## Na4H3Cl (space group Pm-3m)
rSCAN results
remark: doubtful: it includes the strain energy of another functional's geometry
E_form: -0.66 eV/atom

## Zr2TaC2N (space group P-3m1)
PBEsol results
E_form: -1.24 eV/atom